At the DFT (r2SCAN) level, Mo<sub>3</sub>Nb<sub>4</sub>Ta<sub>2</sub>W<sub>3</sub> (Cm) shows an average distance between Mo and its 8 nearest neighbours of 2.784 Å and an average distance between W and its 8 nearest neighbours of 2.794 Å.